Crystal; Symmetry; Method; K_0 [GPa]
TiMoB2; Amm2; r2SCAN+rVV10; 280